Calculated properties

[RPBE//rev-vdW-DF2] AlCl3/D0_23-ZrAl3(110) (Al-terminated) (remark: the same calculation in rev-vdW-DF2 missed its lab check): energy of adsorption (negative = exothermic) = -1.38 eV, formation energy, ΔE_form, using solid Al, HCl gas and H2 gas as references = -4.27 eV